Formula & Space group & Case & Theory & Remark & Electron effective mass [electron masses] \\
\hline
ordered Hf₀.₅Zr₀.₅O₂ & Pc & at 10 gigapascals & DFT-PBEsol & doubtful & 1.72 \\